r2SCAN meta-GGA predicts that intermetallic Ba2Ag6ZnGa (R-3m) has a small-sphere absorption in water over the 400–700 nm range of 32 μm²/μm³ and a small-sphere absorption in water over the 700–1350 nm range of 6.2 μm²/μm³.